Calculations on Au5Cu (#123) with DFT-PBEsol yield a phonon-limited in-plane resistivity ρ_ab at room temperature of 2.718 μΩ cm, a phonon-limited resistivity along the c axis at room temperature of 2.949 μΩ cm, an electron-phonon coupling constant λ of 0.181 and an electronic MFP λ_e (T = 300 K) of 32.08 nm.